Computed values

According to r2SCAN, Y2UPu3N6 (C2/m) has a magnetic moment of 0.00 μB per atom.